a C dangling bond (backed by three Si) near the interface of SiO2 on the polar faces of 4H-SiC, 0.8 Å into the 4H-SiC from interface 2, the C face, (000-1), of 4H-SiC against SiO2, total charge 0, reaction: C-H + H2O → C-OH + H2
functional: HSE06 + transition-state theory with a kT/h prefactor
remark: one path at one site in one model; an end point may not be fully relaxed; not checked against measurements
log10(k_reverse [s⁻¹]) at 125 °C, incl. ZPE: -37.3
log10(k_reverse [s⁻¹]) at 400 °C, incl. ZPE: -16.6

ceria (ceric oxide), Cl interstitial defect (Clᵢ)
functional: r2SCAN with HSE06 band edges
remark: a lower state may be missing; r2SCAN misplaces the host's 4f levels; the host's gap may be too narrow
(+3/+1) transition level above the valence band: 0.92 eV
(+3/+1) transition level below the conduction band: 2.71 eV
(+1/-1) transition level above the valence band: 1.42 eV
(+1/-1) transition level below the conduction band: 2.21 eV

4H-carborundum, vacancy–P defect pair (VC–PC), 4H polytype, charge +2, spin 1/2, on the quasi-cubic site of C and the quasi-cubic site of C, about C1 symmetry, nucleus: C with 4 Si at 1.87 to 1.90 Å, 4.96 Å from the atom with the most spin, mean of 2 alike
functional: HSE06
isotropic HFCC for ¹³C: 23.4 MHz
b(¹³C) (where A∥ = a + 2b): 3.35 MHz
N↑ − N↓ in the atom's Voronoi cell: 0.033 electrons
site-projected net spin of s character (PAW sphere): 0.004 electrons
integrated p spin density inside the atomic PAW sphere: 0.017 electrons

surface-fluorinated α-Al₂O₃(0001), 15.3 F nm⁻², ligand transfer F* + AlCl3 → Cl* + AlFCl2, which hands Cl to a top Al atom (originally bonded to 3 O and 3 F), 1.37 nm² supercell
functional: rev-vdW-DF2//r2SCAN+rVV10
remark: not checked against measurements; a surface atom is also pulled from its site
ΔE from separated reactants to adsorbed products, prior to desorption: 0.76 eV

polar orthorhombic (Pca21) ZrO2, (111) film at +3% biaxial strain, uniform polarization reversal with the polar and spacer layers swapping roles
functional: r2SCAN+rVV10
remark: not checked against measurements
switched charge density along c divided by two (Ps): 42.5 μC/cm2
Ps along the film normal: 23.9 μC/cm2

the reaction MoH* → Mo* + H* on Mo(321)
functional: optB88-vdW//rev-vdW-DF2
remark: the same calculation in rev-vdW-DF2 missed its lab check
intrinsic activation energy of the surface step, from the adsorbed reactant: 0.12 eV

α-quartz silicon(IV) oxide, N–C defect pair (NO–CSi), in the q = -1 charge state
functional: r²SCAN
⟨q_Bader⟩ over 2 Si atoms at 3.2 Å from the defect centre: 3.23 e
Bader charge of one O atom 3.3 Å from the defect center: -1.62 e
Bader charge of one O atom 3.4 Å from the defect center: -1.62 e
Bader charge of one O atom 3.5 Å from the defect center: -1.62 e
Bader charge of one O atom 3.6 Å from the defect center: -1.62 e
Bader charge of one O atom 3.8 Å from the defect center: -1.62 e

amorphous phase of In-Ga-Zn-O with 4:1:1 cation stoichiometry, Ga atom (bonded to 4 O; to 5 O without the defect; 3.68 Å from the defect) at an O vacancy holding one H (charge -1; as H on metal; the missing O was bonded to 3 In and 1 Ga; nearest metals In at 2.2 Å, In at 2.2 Å, Ga at 2.6 Å, In at 2.9 Å and In at 3.0 Å)
functional: HSE06 on r2SCAN geometries
remark: such values missed their lab check; a learned potential made the glass; metals trap two of the electrons, and in HSE06 such forms are almost never as stable as charge +1; includes a lasting rearrangement of the glass
⁷¹Ga QCC (C_Q): -14.9 MHz

zinc-blende indium monophosphide, O interstitial defect (Oᵢ), neutral defects, 1 × 10²⁰ cm⁻³, 300 K, RTA
functional: HSE06 (partly with r2SCAN force constants) + T-matrix and Boltzmann transport
remark: the same calculation in r2SCAN missed its lab check; rough, as an atom is too loosely held to be harmonic
50% accumulation frequency of the lattice thermal conductivity: 1.3 THz
MFP below which phonons contribute 50% of the lattice thermal conductivity: 240 nm

neutral Zr atom interacting with a neutral Tl atom in vacuum, lowest-energy electronic solution found, head-on encounter, energy as ECM
functional: scalar-relativistic r2SCAN
remark: not checked against measurements
internuclear separation at closest approach for E = 300 eV: 0.984 Å
internuclear separation at closest approach for E = 1000 eV: 0.736 Å
internuclear separation at closest approach for E = 3000 eV: 0.535 Å

amorphous phase of In-Ga-Zn-O with 2:1:1 cation stoichiometry, O atom (bonded to 1 In, 1 Ga and 2 Zn at 1.92 to 2.14 Å), quenched sample no. 5, free of defects
functional: r²SCAN
remark: such values missed their lab check; a learned potential made the glass
oxygen-17 quadrupolar coupling C_Q: -3.36 MHz
quadrupolar asymmetry: 0.73

hydroxylated monoclinic HfO₂(1̄11) with terminal and bridging OH densities of 2.3 and 2.3 nm⁻² respectively, band of the scissor of CH2 bonded to C and S (one mode per cell) at the reacting site after the step OH* + EtSH → SEt* + H2O, 1.3 nm² surface cell
functional: r2SCAN+rVV10
remark: such values missed their lab check in r2SCAN+rVV10; the product may have lower forms
harmonic vibrational wavenumber ν̃: 1465 cm-1

beta-trisilicon tetranitride, vacancy–P defect pair (VN–PSi), charge -1, spin 1/2, on the N site with 3 Si at a mean 1.74 Å, about C1 symmetry, nucleus: Si with 3 N at 1.80 to 1.81 Å, 2.69 Å from the atom with the most spin
functional: HSE06
remark: this charge is never the stable one; the isotropic part lacks core polarization
smallest-magnitude principal value of the ²⁹Si hyperfine tensor: -402 MHz
intermediate-magnitude principal value of the ²⁹Si hyperfine tensor: -406 MHz
²⁹Si principal hyperfine coupling constant of largest magnitude: -466 MHz

GaAs (F-43m) with 6.25% of the Ga atoms replaced by C (1.4×10²¹ cm⁻³), periodic charge-neutral doping, pristine r2SCAN lattice constants, SOC not included
functional: HSE06 on r2SCAN geometries
remark: not checked against measurements; its carriers are neither clearly free nor bound
conduction valley offset ΔEL from the band edge (undoped host): 0.414 eV

gas-phase dissociative electron attachment e⁻ + MoO2Cl(OiPr) → MoOCl(OiPr) + O⁻
functional: B2GP-PLYP-D3(BJ)//ωB97X-D3(BJ)
remark: not checked against measurements
thermodynamic threshold (T = 0 K): 5.28 eV

clean (001) surface of silicon with 2×1 periodicity, reaction SiH4(g) → SiH3* + H* (dissociative adsorption) at neighbouring atoms of two dimers in one row (bare Si and bare Si), 2.36 nm² supercell
functional: HSE06-D3(BJ)//r2SCAN+rVV10
remark: not checked against measurements
ΔE_ads before reaction (negative if bound): -0.56 eV

D022 Ni₃V
functional: r2SCAN + Boltzmann transport
remark: this method missed its lab check
electron-phonon resistivity at 673 K along [100]: 35.1 μΩ·cm
electrical resistivity due to phonon scattering at 673 K, current along c: 33.3 μΩ·cm
orientationally averaged phonon-limited resistivity at 673 K: 34.5 μΩ·cm

an antiparallel bilayer of SnS2 with its upper layer shifted 5/12 of the cell's long diagonal from AbC CbA stacking, under a vertical pressure of 1 GPa, sites lettered from the bottom, anions in capitals, AbC AcB is at 1/3
functional: r2SCAN+rVV10
remark: not checked against measurements
total energy (enthalpy) minus that of the AbC AcB stacking: 14.46 meV per unit cell
interlayer distance between facing atomic planes: 2.966 Å
electrostatic potential step Δφ across the slab (vacuum above minus below): 9.8 mV

neutral O atom interacting with a neutral Sb atom in vacuum, lowest-energy electronic solution found, classical scattering integral over the repulsive part of the pair potential, energy as ECM
functional: scalar-relativistic ωB97M-V
remark: not checked against measurements
diffusion cross-section Q⁽¹⁾ at E = 100 eV: 3.14 Å²
diffusion cross-section Q⁽¹⁾ at E = 300 eV: 1.84 Å²
diffusion cross-section Q⁽¹⁾ at E = 1000 eV: 0.903 Å²
diffusion cross-section Q⁽¹⁾ at E = 3000 eV: 0.411 Å²

a-InGaZnO₄, O atom (bonded to 1 In and 2 Ga; 2.37 Å from the defect) at an O vacancy (charge 0; the missing O was bonded to 3 In and 1 Ga; nearest metals Ga at 1.4 Å, In at 1.9 Å, In at 2.2 Å, In at 2.6 Å and Ga at 3.4 Å)
functional: r²SCAN
remark: such values missed their lab check; a learned potential made the glass
oxygen-17 quadrupolar coupling C_Q: 6.24 MHz
quadrupolar asymmetry: 0.36

OH-terminated wz-CoO(0001), 5.7 bridge-bonded OH per nm², a model for cobalt's native oxide, reaction O-H* + Ru(EtCp)2 → O-Ru(EtCp)* + EtCpH (Ru(EtCp)2 = bis(ethylcyclopentadienyl)ruthenium), surface cell area 1.40 nm²
functional: rev-vdW-DF2//r2SCAN+rVV10
remark: r2SCAN+rVV10 missed its lab check on barriers; this method nearly closes the oxide's gap
activation energy from the adsorbed state: 1.83 eV
apparent activation energy relative to the separated reactants: 1.04 eV

freestanding (011)-oriented monoclinic Hf₀.₅Zr₀.₅O₂ (P21/c) thin film with a thickness of 8 cation layers, alternating Hf and Zr planes, 1 H₂O adsorbed per 38 Å² cell on each surface
functional: PBEsol on r2SCAN+rVV10 geometries
remark: not checked against measurements
energy above the monoclinic bulk (space group P21/c), with H₂O referenced to the free molecule at 0 K: 197.8 meV per cation

dinickel silicide (space group Pnma, #62), (011) surface plane, outer planes as cut: Ni2/Ni2/Si2/Si2 at depths of 0.0/0.9/1.0/1.9 Å, axes: 5.0 × 3.7 × 7.0 Å
functional: RPBE//rev-vdW-DF2
remark: not checked against measurements
work function φ: 4.4 eV
observed: Ni2Si (Pnma): work function 4.94 eV

extra K atom in borophosphosilicate glass with 3 B and 2 P per 14 Si, q = +1, midgap Fermi level, mean over the most stable site in each supercell
functional: r2SCAN+rVV10 on r2SCAN geometries
remark: not checked against measurements; the glass is a bond-switching model
E_sol (ref. bulk K): -2.91 eV
E_sol (ref. free K atom): -3.82 eV